Computed values

abstraction reaction RhH(PF3)4 + OH → Rh(PF3)4 + H2O in the gas phase
functional: ωB97X-D3(BJ)
Hirshfeld charge on the Rh in the first product: -0.02 e
O-H distance (new bond in the second product): 0.96 Å
O-H Mayer bond order (new bond in the second product): 1.00
Hirshfeld charge on the O in the second product: -0.33 e